Compound; Space group; Case; Method; Computed lowest direct bandgap [eV]; experimental value
cubic Cs2PoAt6; Fm-3m, No. 225; (111) surface plane, slab thickness = 20.7 Å; HSE06; 1.768; -
monoclinic Cu2HgGeSTe3; Cm, No. 8; (010) surface plane, slab thickness = 4.2 Å; HSE06; 1.819; -
monoclinic Mg2Nb2O7; C2/m, No. 12; (110) surface plane, slab thickness = 10.4 Å; HSE06; 4.893; -
AgBS2; -; (001) thin film, thickness: approx. 9 Å, indexing: ordered cell, substitution: Se for outermost S; r²SCAN; 2.044; -
trigonal RbKNaSb; P-3m1, No. 164; -; HISS; 1.097; -
CsCdInP2; C2/m; (100) surface, 6.8 Å film; TASK; 1.943; -
beta-AgAlO2; -; -; v2-sregTM; 1.114; -
rhombohedral PbAt2; R-3m, No. 166; free-standing 2D crystal, 2-layer; HSE06; 2.525; -
Ba6PtS5; C2/m; (010) surface, 13.4 Å film; rev-vdW-DF2; 1.709; -
tetragonal B2CS; I-42d, No. 122; (110) surface plane, slab thickness = 10.2 Å; HSEsol; 1.935; -
AlAsSiS; P3m1; sheet, 2 layers; GW (G₀W₀@HSE06); 3.279; -
orthorhombic In2O3; Pbcn, No. 60; -; HSE06@PBE; 2.405; In2O3 (Ia-3): optical gap = 3.7 eV
monoclinic GeO2; C2/m, No. 12; (001) surface plane, slab thickness = 6.0 Å; r²SCAN+rVV10; 3.627; bulk GeO2 (rutile, P42/mnm): band gap = 4.68 eV
Ba2CaS3; Immm; (100) surface, 8.6 Å film; sX-LDA; 2.638; -
MgF2; -; (110) thin film, thickness of about 10 Å, with substitution of the outermost F by Br; GW (G₀W₀@PBEsol); 4.464; -
LaYO3; P6/mmm; (10-11) surface, 12.1 Å film; HSE12; 3.958; -